Computed values

Compound  Space group  Case  Functional  Remark  Result
Li$_8$TaO$_6$  P-1  -  r2SCAN with independent particles and HSE06's gap  -  spread of the onset of absorption between polarisations 0.25 eV; electronic permittivity by independent particles 3.38; limiting solar efficiency of a film 30 nm thick 3.0 %; absorption coefficient at 589 nm 4.01 per μm
Sc$_4$O$_4$SeS$_2$  Amm2  -  DFT-HSE06  -  calculated band gap 2.20 eV
Sc$_2$Rh$_3$Ge$_5$(20-1)  C2/c  -  DFT-PBEsol  -  work function 4.43 eV
Nd2Co2In  P4/mbm  (301) surface  DFT-r2SCAN  -  surface energy 1.11 J/m²
tetragonal PbTiO3  P4mm  -  G0W0 with spin-orbit coupling  -  calculated band gap 3.48 eV
InSbTe$_3$  R3m  -  DFT-HSE06  -  calculated band gap 0.30 eV
MnV$_2$O$_4$  Fd-3m  -  DFT-r2SCAN  -  formation energy -2.48 eV per atom
SrCdSi$_2$P$_4$  I-4  -  r2SCANh  -  formation energy -0.48 eV per atom
Cu3(PO4)2  P-1  -  r2SCAN+U  -  density 4.48 g/cm³
Nd4GeTe3  I4/mmm  -  r2SCAN, for the best-conducting or the mean polarisation  above a zero of ε1 at 1.35 eV that is too damped to count  energy of the lowest plasmon for the best-conducting or the mean polarisation 14.63 eV
Lu$_2$CdO$_4$  Fd-3m  -  DFT-r2SCAN  -  lattice thermal conductivity along a at 300 K by the Boltzmann equation in r2SCAN 12.14 W/(m K); lattice thermal conductivity along b at 300 K by the Boltzmann equation in r2SCAN 12.14 W/(m K); lattice thermal conductivity along c at 300 K by the Boltzmann equation in r2SCAN 12.14 W/(m K); free path beyond which half of the heat is carried at 300 K by the Boltzmann equation in r2SCAN 138.3 nm; mean lattice thermal conductivity with one isotope of each element at 300 K by the Boltzmann equation in r2SCAN 12.21 W/(m K); share of the heat-carrying phonons' scattering that is by four-phonon collisions at 300 K by the Boltzmann equation in r2SCAN 5.0 %
Zr$_2$Se$_3$S$_3$  Pm  -  r2SCAN+rVV10  -  bulk modulus 38 GPa
Mn$_5$Ga$_3$  Cmmm  -  DFT-r2SCAN  -  volume 14.2 Å³ per atom
SiS2  Fd-3m  (110) surface  DFT-r2SCAN  -  ionization potential 6.28 eV
Sc$_2$CuSi$_3$  Fmmm  -  anisotropic Eliashberg theory in r2SCAN  -  superconducting temperature by anisotropic Eliashberg theory in r2SCAN, with any correction for spin-orbit coupling 0.0 K
Bi$_2$Te$_4$O$_{11}$  C2/c  -  r2SCANh  -  calculated band gap 4.08 eV